First-principles data

amorphous Ga-Zn-O with Ga:Zn = 1:1, Zn atom (neighbours O at 1.88, 1.99, 2.04 and 2.13 Å; nearest metal Zn at 2.75 Å; 5.11 Å from the defect) at an O vacancy (charge +1; the missing O was bonded to 2 Ga and 1 Zn; nearest metals Zn at 1.9 Å, Ga at 2.1 Å, Ga at 2.3 Å, Ga at 3.2 Å and Zn at 3.2 Å) by LAK on r²SCAN geometries (remark: not checked against measurements; a learned potential made the glass; it may ionize in a larger cell; the isotropic part lacks core polarization; this form is never the stable one in HSE06) => a$_{iso}$(⁶⁷Zn) 22.1 MHz, smallest-magnitude principal component of the zinc-67 hyperfine interaction 21.1 MHz, principal ⁶⁷Zn HFCC (middle in magnitude) 21.8 MHz, principal ⁶⁷Zn HFCC (largest in magnitude) 23.2 MHz
amorphous In-Ga-Zn oxide (In:Ga:Zn = 5:1:3), Zn atom (neighbours O at 1.95, 1.96 and 1.97 Å; nearest metal Zn at 2.69 Å; 1.88 Å from the defect) with the most spin in its sphere at an O vacancy (charge +1; the missing O was bonded to 3 In and 1 Zn; nearest metals Zn at 1.9 Å, In at 2.1 Å, In at 2.2 Å, In at 2.8 Å and Zn at 3.0 Å) by HSE06 on r²SCAN geometries (remark: not checked against measurements; a learned potential made the glass; it may ionize in a larger cell; the isotropic part lacks core polarization; this form is never the stable one in HSE06) => a$_{iso}$(⁶⁷Zn) 253 MHz, smallest-magnitude principal component of the zinc-67 hyperfine interaction 243 MHz, principal ⁶⁷Zn HFCC (middle in magnitude) 245 MHz, principal ⁶⁷Zn HFCC (largest in magnitude) 269 MHz
InGaZnO$_{4}$ in a low-density amorphous state at 5.53 g/cm³, Zn atom (neighbours O at 1.88 and 1.98 Å; H at 1.60 Å; nearest metal In at 2.74 Å; 1.6 Å from the defect) at an O vacancy holding one H (charge 0; as H on metal; the missing O was bonded to 2 In, 1 Ga and 1 Zn; nearest metals Zn at 1.6 Å, In at 2.1 Å, In at 2.7 Å, Ga at 3.2 Å and Zn at 3.5 Å) by HSE06 on r²SCAN geometries (remark: not checked against measurements; a learned potential made the glass; the isotropic part lacks core polarization; this form is never the stable one in HSE06) => a$_{iso}$(⁶⁷Zn) -52.3 MHz, smallest-magnitude principal component of the zinc-67 hyperfine interaction -40.1 MHz, principal ⁶⁷Zn HFCC (middle in magnitude) -52.5 MHz, principal ⁶⁷Zn HFCC (largest in magnitude) -64.2 MHz
amorphous In-Zn oxide (In:Zn = 1:5), Zn atom (neighbours O at 1.89, 1.94 and 1.97 Å; nearest metal Zn at 3.00 Å; 2.28 Å from the defect) at an O vacancy (charge +1; the missing O was bonded to 1 In and 3 Zn; nearest metals Zn at 2.0 Å, In at 2.0 Å, Zn at 2.3 Å, Zn at 2.4 Å and Zn at 3.6 Å) by LAK on r²SCAN geometries (remark: not checked against measurements; a learned potential made the glass; the isotropic part lacks core polarization; this form is never the stable one in HSE06) => a$_{iso}$(⁶⁷Zn) 14.6 MHz, smallest-magnitude principal component of the zinc-67 hyperfine interaction 11.2 MHz, principal ⁶⁷Zn HFCC (middle in magnitude) 12.2 MHz, principal ⁶⁷Zn HFCC (largest in magnitude) 20.3 MHz
non-crystalline In–Ga–Zn oxide with [In]:[Ga]:[Zn] = 5:1:6, Zn atom (neighbours O at 1.92, 1.93 and 2.04 Å; nearest metal In at 2.88 Å; 1.83 Å from the defect) at an O vacancy (charge +1; the missing O was bonded to 3 In and 1 Zn; nearest metals Zn at 1.8 Å, In at 2.3 Å, In at 2.5 Å, In at 2.8 Å and In at 2.9 Å) by DFT (r2SCAN) (remark: not checked against measurements; a learned potential made the glass; it may ionize in a larger cell; the isotropic part lacks core polarization; this form is never the stable one in HSE06) => a$_{iso}$(⁶⁷Zn) 211 MHz, smallest-magnitude principal component of the zinc-67 hyperfine interaction 202 MHz, principal ⁶⁷Zn HFCC (middle in magnitude) 205 MHz, principal ⁶⁷Zn HFCC (largest in magnitude) 225 MHz
amorphous In-Zn-O with In:Zn = 1:3, Zn atom (neighbours O at 1.95, 1.96, 2.04 and 2.25 Å; nearest metal Zn at 2.64 Å; 1.75 Å from the defect) at an O vacancy (charge +1; the missing O was bonded to 2 In and 1 Zn; nearest metals Zn at 1.8 Å, In at 2.2 Å, In at 2.3 Å, Zn at 3.2 Å and Zn at 3.3 Å) by HSE06 on r²SCAN geometries (remark: not checked against measurements; a learned potential made the glass; it may ionize in a larger cell; the isotropic part lacks core polarization; this form is never the stable one in HSE06) => a$_{iso}$(⁶⁷Zn) 14.4 MHz, smallest-magnitude principal component of the zinc-67 hyperfine interaction 10.1 MHz, principal ⁶⁷Zn HFCC (middle in magnitude) 13.3 MHz, principal ⁶⁷Zn HFCC (largest in magnitude) 19.9 MHz
amorphous In-Ga-Zn oxide (In:Ga:Zn = 4:2:3), Zn atom (neighbours O at 1.88, 1.99, 2.02 and 2.13 Å; nearest metal Zn at 2.79 Å; 4.58 Å from the defect) at an O vacancy (charge +1; the missing O was bonded to 2 In and 1 Zn; nearest metals In at 2.0 Å, Zn at 2.1 Å, In at 2.2 Å, Ga at 3.5 Å and In at 3.5 Å) by HSE06 on r²SCAN geometries (remark: not checked against measurements; a learned potential made the glass; it may ionize in a larger cell; the isotropic part lacks core polarization; this form is never the stable one in HSE06) => a$_{iso}$(⁶⁷Zn) 24.8 MHz, smallest-magnitude principal component of the zinc-67 hyperfine interaction 23.8 MHz, principal ⁶⁷Zn HFCC (middle in magnitude) 23.9 MHz, principal ⁶⁷Zn HFCC (largest in magnitude) 26.7 MHz
amorphous In-Zn oxide (In:Zn = 1:2), Zn atom (neighbours O at 1.96, 2.00, 2.02 and 2.06 Å; H at 1.80 Å; nearest metal In at 3.01 Å; 1.8 Å from the defect) at interstitial H (charge 0; as H on metal; nearest metals Zn at 1.7 Å, Zn at 1.8 Å, Zn at 2.9 Å, In at 3.1 Å and Zn at 3.2 Å) by DFT (r2SCAN) (remark: a learned potential made the glass; the isotropic part lacks core polarization; this form is never the stable one in HSE06) => a$_{iso}$(⁶⁷Zn) -34.3 MHz, smallest-magnitude principal component of the zinc-67 hyperfine interaction -27.4 MHz, principal ⁶⁷Zn HFCC (middle in magnitude) -28.6 MHz, principal ⁶⁷Zn HFCC (largest in magnitude) -46.9 MHz
amorphous Ga-Zn-O with Ga:Zn = 1:5, Zn atom (neighbours O at 1.92, 1.97, 2.01 and 2.06 Å; nearest metal Zn at 2.76 Å; 4.6 Å from the defect) at an O vacancy (charge +1; the missing O was bonded to 1 Ga and 2 Zn; nearest metals Ga at 1.7 Å, Zn at 1.9 Å, Zn at 2.0 Å, Ga at 3.1 Å and Zn at 3.2 Å) by DFT (r2SCAN) (remark: not checked against measurements; a learned potential made the glass; the isotropic part lacks core polarization; this form is never the stable one in HSE06) => a$_{iso}$(⁶⁷Zn) 7.7 MHz, smallest-magnitude principal component of the zinc-67 hyperfine interaction 6.6 MHz, principal ⁶⁷Zn HFCC (middle in magnitude) 7.1 MHz, principal ⁶⁷Zn HFCC (largest in magnitude) 9.4 MHz
non-crystalline In–Ga–Zn oxide with [In]:[Ga]:[Zn] = 2:1:3, Zn atom (neighbours O at 1.88, 1.93 and 1.99 Å; H at 1.61 Å; nearest metal In at 2.94 Å; 1.61 Å from the defect) at interstitial H (charge 0; as H on metal; nearest metals Zn at 1.6 Å, Zn at 1.7 Å, Zn at 1.9 Å, Zn at 3.2 Å and Zn at 3.2 Å) by DFT (r2SCAN) (remark: a learned potential made the glass; the structure isn't a minimum in HSE06; the isotropic part lacks core polarization; this form is never the stable one in HSE06) => a$_{iso}$(⁶⁷Zn) 30.0 MHz, smallest-magnitude principal component of the zinc-67 hyperfine interaction 19.1 MHz, principal ⁶⁷Zn HFCC (middle in magnitude) 22.2 MHz, principal ⁶⁷Zn HFCC (largest in magnitude) 48.8 MHz
amorphous Ga-Zn oxide (Ga:Zn = 1:2), Zn atom (neighbours O at 1.93, 1.95, 2.01 and 2.10 Å; nearest metal Zn at 2.76 Å; 5.08 Å from the defect) at an O vacancy (charge +1; the missing O was bonded to 1 Ga and 3 Zn; nearest metals Ga at 1.9 Å, Zn at 2.2 Å, Zn at 2.3 Å, Zn at 2.5 Å and Zn at 3.5 Å) by HSE06 on r²SCAN geometries (remark: not checked against measurements; a learned potential made the glass; it may ionize in a larger cell; the isotropic part lacks core polarization; this form is never the stable one in HSE06) => a$_{iso}$(⁶⁷Zn) 23.1 MHz, smallest-magnitude principal component of the zinc-67 hyperfine interaction 22.2 MHz, principal ⁶⁷Zn HFCC (middle in magnitude) 22.5 MHz, principal ⁶⁷Zn HFCC (largest in magnitude) 24.7 MHz
non-crystalline In–Ga–Zn oxide with [In]:[Ga]:[Zn] = 1:2:1, Zn atom (neighbours O at 1.95, 1.95, 2.13 and 2.28 Å; nearest metal Zn at 2.93 Å; 2.0 Å from the defect) at an O vacancy (charge +1; the missing O was bonded to 1 In, 1 Ga and 1 Zn; nearest metals In at 1.9 Å, Zn at 2.0 Å, Ga at 2.7 Å, Zn at 3.4 Å and Ga at 3.5 Å) by HSE06 on r²SCAN geometries (remark: not checked against measurements; a learned potential made the glass; it may ionize in a larger cell; the isotropic part lacks core polarization; this form is never the stable one in HSE06) => a$_{iso}$(⁶⁷Zn) 145 MHz, smallest-magnitude principal component of the zinc-67 hyperfine interaction 140 MHz, principal ⁶⁷Zn HFCC (middle in magnitude) 141 MHz, principal ⁶⁷Zn HFCC (largest in magnitude) 154 MHz